[PBEsol] AlCr2TiC2 (space group P63/mmc): DOS within ~0.4 eV of EF = 0.673 states/eV per atom, electron spin polarization in an energy window around EF = 15.03 %, polycrystalline shear modulus in the Voigt-Reuss-Hill approximation = 138.3 GPa, Young's modulus (Voigt–Reuss–Hill average) = 331.1 GPa, elastic constant C11 = 348.3 GPa, elastic constant C12 = 44.59 GPa; vs measured: shear modulus = 133 GPa (ceramic), Young's modulus = 315 GPa (ceramic)
[r²SCAN+D3(BJ)] As10Te3 (space group R-3m), external pressure of 3 GPa: DOS within ~0.4 eV of EF = 0.204 states/eV per atom